Simulation summary

Bis(cyclopentadienyl)ruthenium adsorbed on a full inhibitor layer of acetylacetone (enol) (bound by Hacac + NH2* → C5H7O2* + NH3; 3.4 per nm²), less one molecule per cell, on amorphous Si3N4 with 4.3 NH2 and 4.3 NH per nm² (1.16 nm² cell) was studied in transition-state theory on HSE06-D3(BJ)//r2SCAN+rVV10 (remark: not checked against measurements; one patch of a glass that a learned potential made; the slab has a lower form; with estimated vibrations), where its Arrhenius desorption activation energy of the intact molecule at 250 °C equals 0.62 eV, its log10 of the molecular desorption rate constant in s⁻¹ at 150 °C equals 8.9, its log10 of the molecular desorption rate constant in s⁻¹ at 250 °C equals 10.3 and its log10 of the molecular desorption rate constant in s⁻¹ at 350 °C equals 11.3.